Calculated properties

Al$_{4}$Ga$_{3}$ZnLa$_{2}$ [P-4m2, no. 115] / r2SCAN meta-GGA / volume-normalised absorption cross-section of a small spherical particle in water over 400–700 nm 11 μm²/μm³ / volume-normalised absorption cross-section of a small spherical particle in water over 700–1350 nm 4.0 μm²/μm³
Ni$_{2}$TiCa [P4/mmm, no. 123] / r2SCAN meta-GGA / volume-normalised absorption cross-section of a small spherical particle in water over 400–700 nm 18 μm²/μm³ / volume-normalised absorption cross-section of a small spherical particle in water over 700–1350 nm 6.0 μm²/μm³
Y6AlS5 [C2/m] / r2SCAN meta-GGA / volume-normalised absorption cross-section of a small spherical particle in water over 400–700 nm 29 μm²/μm³ / volume-normalised absorption cross-section of a small spherical particle in water over 700–1350 nm 12 μm²/μm³
Pt5Ag3 [Amm2] / r2SCAN meta-GGA / volume-normalised absorption cross-section of a small spherical particle in water over 400–700 nm 17 μm²/μm³ / volume-normalised absorption cross-section of a small spherical particle in water over 700–1350 nm 3.2 μm²/μm³
Hf3Ru2Cu [P4/mmm] / r2SCAN meta-GGA / volume-normalised absorption cross-section of a small spherical particle in water over 400–700 nm 14 μm²/μm³ / volume-normalised absorption cross-section of a small spherical particle in water over 700–1350 nm 4.7 μm²/μm³
PtNb$_{5}$ [Cmmm, no. 65] / r2SCAN meta-GGA / volume-normalised absorption cross-section of a small spherical particle in water over 400–700 nm 11 μm²/μm³ / volume-normalised absorption cross-section of a small spherical particle in water over 700–1350 nm 2.8 μm²/μm³
hexagonal V$_{2}$N / r2SCAN meta-GGA / volume-normalised absorption cross-section of a small spherical particle in water over 400–700 nm 11 μm²/μm³ / volume-normalised absorption cross-section of a small spherical particle in water over 700–1350 nm 3.8 μm²/μm³
Ni$_{5}$Sr$_{2}$Ge$_{4}$ [C2/m, no. 12] / r2SCAN meta-GGA / volume-normalised absorption cross-section of a small spherical particle in water over 400–700 nm 25 μm²/μm³ / volume-normalised absorption cross-section of a small spherical particle in water over 700–1350 nm 6.7 μm²/μm³